Calculations on interstitial osmium in elemental silicon (charge 0, spin 1, about Td symmetry, nucleus: Si with 4 Si at 2.35 to 2.39 Å and 1 Os at 2.71 Å, 2.71 Å from the atom with the most spin, mean of 6 alike) with PBEsol on HSE06 geometries (remark: rough, as it's sensitive to the k-mesh; the isotropic part lacks core polarization) yield an isotropic ²⁹Si hyperfine coupling a of 4.84 MHz and an axial ²⁹Si hyperfine coupling b (A∥ = a + 2b) of 0.48 MHz.